Computed values

DFT-r2SCAN run on interstitial O near the interface of SiO2 on the polar faces of Al0.25Ga0.75N, 5.1 Å into the Al0.25Ga0.75N from interface 2, the N face, (000-1), of Al0.25Ga0.75N against SiO2, bonded to 2 Al + 2 Ga at charge +2, bonded to 3 Al at charge -2, Fermi level at the VBM of Al0.25Ga0.75N, against O2 molecules (remark: one site in one model; includes a wider rearrangement of the stack; the defect moves or rebonds away from this site; not checked against measurements) finished: defect formation energy in charge state +2 = -1.00 eV, defect formation energy in charge state +1 = -0.34 eV
PBEsol ΔSCF on r2SCAN+rVV10 geometries run on bare, unpassivated (100) MgO, surface Mg atom (bonded to 5 O, and to N of the adsorbate; 0.1 Å above the adsorbate-free surface's top heavy atom; one of 2 alike) beside intact adsorbed SiMe2(NMe2)2, coverage 0.71 per nm² (remark: its lab check passed, but had no case like this) finished: XPS chemical shift of Mg 2p3/2 from the substrate component = 0.48 eV
r2SCAN+rVV10//rev-vdW-DF2 run on reaction Rh(EtCp)(chd)* → Rh(EtCp)* + chd* on Rh(111) precovered with 1.3 (EtCp) per nm², 1.57 nm² cell, chd: 1,3-cyclohexadiene (remark: the same calculation in rev-vdW-DF2 missed its lab check on clean surfaces' barriers; a lower path may have been missed; only an estimate, as no saddle converged; the slab's lower magnetic state isn't used) finished: forward barrier Ea,fwd, referenced to the adsorbed reactant = 2.85 eV, transition-state energy referenced to the vapor-phase reactant = 1.30 eV
r2SCAN on HSE06 geometries run on monoclinic HfO2 (P21/c), Lu on Hf's site next to Lu on Hf's site, charge -1, spin 1/2, about C1 symmetry, nucleus: O with 3 Hf at 2.05 to 2.15 Å, 2.68 Å from the atom with the most spin (remark: this charge is never the stable one) finished: ¹⁷O quadrupole coupling constant = -1.62 MHz, atomic spin population (Voronoi partitioning) = 0.092 electrons